DFT results

Within HSE06, Al substituting for Mg in MgPd4In3 (space group I4/mmm) (1 in 4) (remark: doubtful) is found to have a substitution energy E_sub of -0.02 eV.

An In substitutional on Cd (site 3 of 3) in Cd3SSe5Zn3 (space group No. 156) (site fraction 1/9) was studied in optB88-vdW (remark: doubtful: it includes the strain energy of another functional's geometry), where its substitution energy E_sub equals 0.86 eV.

A Bi substitutional on Al (next to 3 C) in Al6C3N2 (space group No. 166) (site fraction 1/18) was studied in HSE06 (remark: doubtful: it includes the strain energy of another functional's geometry), where its substitution energy E_sub equals 7.32 eV.

A Se substitutional on Cl in As2Ba4ClI (space group No. 10) (site fraction 1/4) was studied in HSE06, where its substitution energy E_sub equals 1.40 eV.

Sr substituting for W in D019 WCo3 (space group P63/mmc) (1 in 6) was studied in SevenNet-l3i5 (machine-learned potential), where its substitution energy E_sub equals 3.72 eV.

A Tl substitutional on K in CuKO (space group No. 139) (site fraction 1/12) was studied in r2SCAN, where its substitution energy E_sub equals 1.54 eV.

A Pt substitutional on Ag in AgCu2Ni3Sn2 (space group No. 115) (site fraction 1/4) was studied in PBEsol, where its substitution energy E_sub equals -1.07 eV.

A P substitutional on As (site 1 of 2) in As3In4N (space group No. 38) (site fraction 1/12) was studied in WC (remark: doubtful: it includes the strain energy of another functional's geometry), where its substitution energy E_sub equals -0.02 eV.

A Sr substitutional on Ba in barium oxide (BaO) (space group No. 136) (site fraction 1/16) was studied in r2SCAN, where its substitution energy E_sub equals -0.20 eV.

A Pb substitutional on Bi in BiIO3Te (space group No. 14) (site fraction 1/4) was studied in r²SCAN+D3(BJ), where its substitution energy E_sub equals 0.97 eV.

Within r²SCAN+SOC, a vanadium substitutional on Ti in r-Al2Ti (site fraction 1/8) (remark: doubtful: it includes the strain energy of another functional's geometry) is found to have a substitution energy E_sub of 0.76 eV.

Within SCAN, a Cs substitutional on Rb in CoH6KRb2 (space group No. 225) (site fraction 1/8) (remark: doubtful: it includes the strain energy of another functional's geometry) is found to have a substitution energy E_sub of 0.12 eV.

Within r²SCAN+rVV10+SOC, a Cl substitutional on S (site 3 of 3) in MoS3Te5W3 (space group No. 1) (site fraction 1/6) (remark: doubtful: it includes the strain energy of another functional's geometry) is found to have a substitution energy E_sub of 1.13 eV.

A Ga substitutional on Zn in chalcopyrite zinc tin arsenide (site fraction 1/8) was studied in PBEsol (remark: doubtful), where its substitution energy E_sub equals 0.29 eV.

Within r2SCAN, an Al substitutional on B in molybdenum triboride (MoB3) (space group No. 166) (site fraction 1/24) is found to have a substitution energy E_sub of 3.29 eV.

Within HSE06, an Au substitutional on Pd in Ba4Pd3 (space group No. 220) (site fraction 1/12) (remark: doubtful: it includes the strain energy of another functional's geometry) is found to have a substitution energy E_sub of 0.03 eV.